First-principles data

* theta-Al2O3, Si–Mg defect pair (Si_Al–Mg_Al), lowest formation energy configuration for each q: DFT (r2SCAN) (remark: the pair may not be bound; not checked against measurements) relaxation volume ΔV_rel of the -2 charge state, Fermi energy at the valence band edge 10.1 Å3, defect relaxation volume in charge state -2 at E_F = E_CBM -4.2 Å3, change in formation energy per unit tensile biaxial strain in the (001) plane for charge state -2 with the Fermi level at the valence band maximum -107 meV/%, formation energy change per unit tensile strain under [100] uniaxial stress, q = -2, E_F at the valence band maximum -83 meV/%
* wurtzite AlN (P63mc), Hf on Al's site next to Mg on Al's site, in its lowest form at each charge: hybrid DFT (HSE06) (remark: not checked against measurements) relaxation volume ΔV_rel of the -1 charge state, Fermi energy at the valence band edge 14.2 Å3, defect relaxation volume in charge state -1 at E_F = E_CBM 7.2 Å3, change in formation energy per unit tensile biaxial strain in the (001) plane for charge state -1 with the Fermi level at the valence band maximum -435 meV/%, strain derivative of the defect formation energy for uniaxial stress along [100] (tensile strain positive), charge state -1, E_F at the VBM, minimum over defect orientations -156 meV/%, strain coefficient of the formation energy (tension positive) for uniaxial loading along [100] with free lateral relaxation, most positive over orientations, charge -1, Fermi level at E_V -152 meV/%
* 4H-SiC (P63mc, no. 186), Sc–Ga defect pair (Sc_Si–Ga_Si), lowest formation energy configuration for each q: DFT (r2SCAN) (remark: the pair may not be bound; not checked against measurements) relaxation volume ΔV_rel of the -2 charge state, Fermi energy at the valence band edge 14.5 Å3, defect relaxation volume in charge state -2 at E_F = E_CBM 13.7 Å3, change in formation energy per unit tensile biaxial strain in the (001) plane for charge state -2 with the Fermi level at the valence band maximum -365 meV/%, strain derivative of the defect formation energy for uniaxial stress along [100] (tensile strain positive), charge state -2, E_F at the VBM, minimum over defect orientations -149 meV/%, strain coefficient of the formation energy (tension positive) for uniaxial loading along [100] with free lateral relaxation, most positive over orientations, charge -2, Fermi level at E_V -145 meV/%
* baddeleyite-type HfO2, S–Al defect pair (S_O–Al_Hf), lowest formation energy configuration for each q: hybrid DFT (HSE06) (remark: not checked against measurements) relaxation volume ΔV_rel of the +3 charge state, Fermi energy at the valence band edge 2.7 Å3, defect relaxation volume in charge state +3 at E_F = E_CBM 2.8 Å3, change in formation energy per unit tensile biaxial strain in the (001) plane for charge state +3 with the Fermi level at the valence band maximum -92 meV/%, formation energy change per unit tensile strain under [100] uniaxial stress, q = +3, E_F at the valence band maximum 55 meV/%